Simulation summary

bare Si(100), with buckled dimers (p(2×2)), one impact of a neutral 12 eV H atom, incident along the normal, on a line that passes 1.79 Å from Si at the top and 0.84 Å from Si 1.4 Å below the top, slab at 0 K, at the moment of the greatest force on the projectile by RPBE on r²SCAN geometries (remark: not checked against measurements; one trajectory, not a mean) → system potential energy measured from that of the unperturbed target and the free projectile 2.56 eV
β-Si3N4(0001) with 6.0 OH and 6.0 NH per nm², one impact of a neutral 50 eV Ar atom, incident along the normal, on a line that passes 1.51 Å from H 1.1 Å above the top and 0.44 Å from H 0.5 Å above the top, slab at 0 K, at the moment of the greatest force on the projectile by RPBE on r²SCAN geometries (remark: not checked against measurements; one trajectory, not a mean) → system potential energy measured from that of the unperturbed target and the free projectile 15.83 eV
α-quartz SiO₂(0001) with 9.7 geminal silanols per nm², F-substituted at 9.7 OH sites per nm², one impact of a neutral 50 eV Ar atom, normal incidence, aimed 0.1 Å from the highest Si atom, on a line passing 0.91 Å from an F 1.3 Å above the top and 0.10 Å from an Si at the top, slab at 0 K, at the moment of greatest force on the projectile by RPBE on r²SCAN geometries (remark: not checked against measurements; one trajectory, not a mean) → system potential energy measured from that of the unperturbed target and the free projectile 15.53 eV
pristine (100) facet of TiN, one impact of a neutral 25 eV F atom, normal incidence, impact line 1.08 Å from a top N atom and 1.12 Å from a Ti atom 0.2 Å below the top, slab at 0 K, at peak force on the projectile by RPBE on r²SCAN geometries (remark: not checked against measurements; one trajectory, not a mean) → system potential energy measured from that of the unperturbed target and the free projectile 11.72 eV
bare monoclinic HfO2(-111), one impact of a neutral 50 eV Ar atom, incident at 75° from the normal, on a line that passes 0.52 Å from O at the top and 1.84 Å from Hf 0.9 Å below the top, slab at 0 K, at the moment of the greatest force on the projectile by PBEsol on r²SCAN geometries (remark: not checked against measurements; one trajectory, not a mean) → system potential energy measured from that of the unperturbed target and the free projectile 13.37 eV
amorphous InGaZnO₄ (bare surface), one impact of a neutral 15 eV Ar atom, 0° incidence, aimed 0.1 Å from the midpoint of the widest opening between the uppermost atoms, line of flight 1.13 Å from an O atom lying 1.8 Å beneath the top and 1.83 Å from a Zn atom lying 2.4 Å beneath the top, T_slab = 0 K, at the force maximum on the projectile by r2SCAN (remark: not checked against measurements; one trajectory, not a mean; a learned potential made the glass) → system potential energy measured from that of the unperturbed target and the free projectile 3.61 eV
Cu(111) without adsorbates, one impact of a neutral 50 eV Ar atom, target at 0 K, bombarded at 55° to the normal, line of incidence 1.03 and 1.82 Å from two Cu atoms in the top surface plane, when the incident particle experiences the largest force by RPBE on r²SCAN geometries (remark: not checked against measurements; one trajectory, not a mean) → system potential energy measured from that of the unperturbed target and the free projectile 14.60 eV
GaN(0001) with 75% of a monolayer of Cl, counted per top Ga atom, one impact of a neutral 25 eV Kr atom, incident along the surface normal, on a trajectory passing 1.42 Å from the Cl atom 1.8 Å above the top and 0.16 Å from the Ga atom 0.1 Å below the top, substrate at 0 K, at the moment of maximum force on the projectile by r2SCAN (remark: not checked against measurements; one trajectory, not a mean) → system potential energy measured from that of the unperturbed target and the free projectile 9.80 eV